First-principles data

amorphous InGaZnO4, O atom (bonded to 1 In and 2 Ga; 2.76 Å from the defect) at an O vacancy holding two H (charge 0; as two H on metals; the missing O was bonded to 2 In and 1 Ga; nearest metals In at 2.0 Å, Ga at 2.0 Å, In at 2.9 Å, Ga at 3.6 Å and Ga at 3.9 Å) by HSE06 on r2SCAN geometries (remark: such values missed their lab check; a learned potential made the glass; includes a lasting rearrangement of the glass) → quadrupole coupling C_Q of ¹⁷O 5.09 MHz